First-principles data

Crystal & Symmetry & Functional & Result \\
\hline
lithium lutetium iodide Li3LuI6 & C2/m, monoclinic & r²SCAN+rVV10 & ΔEf -1.42 eV/atom \\
SrPbSnF6 & P4/nmm & PET-MAD corrected by r²SCAN+rVV10, by classical dynamics & activation energy for F diffusion in the perfect crystal from MD with a DFT-corrected potential 0.42 eV; log Dtr (or upper bound) for F in the ideal lattice from DFT-corrected MLIP MD at T = 800 K -5.33 cm²/s; log₁₀ of the 800 K F ionic conductivity σ (defect-free lattice, may be an upper limit) -0.07 log₁₀ of S/cm \\